pristine C54 TiSi2(001), C atom (in C3H9Si; bonded to 3 H and Si; one of 2 alike) of reacted SiMe3Cl (split into C3H9Si (on Si and Ti) and Cl (on Ti)), surface coverage 0.64 nm⁻² by r2SCAN+rVV10 (remark: the thin slab distorts; the surface is metastable, as it has a lower form; other products may be lower) => d_C-H 1.09 angstrom, d_C-Si 1.88 angstrom, vertical position with respect to the top non-H surface atom prior to adsorption 3.3 angstrom
pristine mixed-dimer-terminated GaP(001)-2×4, neutral Zn atom on Ga's site, surface supercell of 2.36 nm² by r2SCAN+rVV10 (remark: this method missed its lab check) => E_seg (layer 6 → top layer), negative if favorable 0.15 eV, segregation energy from the sixth atomic layer to the second atomic layer (a fourfold site next to one cation) (negative if favourable) -0.07 eV, segregation energy from the sixth atomic layer to the second atomic layer (a fourfold site next to two cations) (negative if favourable) -0.07 eV, segregation energy from the sixth atomic layer to the second atomic layer (a threefold site next to one cation) (negative if favourable) -0.34 eV, fourth-layer segregation energy, referenced to the sixth layer, negative if favourable -0.25 eV
gas-phase reaction SiBr4 + H2O → SiBr3(OH) + HBr by PBE0-D3(BJ) => modulus of the imaginary harmonic frequency of the transition structure 222 cm-1, breaking O-H bond length in the transition state 1.078 angstrom, breaking Si-Br bond length in the transition state 2.797 angstrom, forming Br-H bond length in the transition state 1.844 angstrom, forming Si-O bond length in the transition state 1.763 angstrom
gas-phase reaction PMe2(OEt) → PMe2 + OEt by PBE0-D3(BJ) => interatomic distance from phosphorus to the oxygen atom of the leaving ligand in the reactant 1.654 angstrom, total bond order to the leaving ligand (Wiberg-Mayer analysis) 0.82, relaxed force constant of the bond that breaks 396 N/m, Bader charge of the leaving ligand in the reactant -0.77 e, non-ZPE-corrected dissociation energy to fragments in their unrelaxed geometries 355 kJ mol⁻¹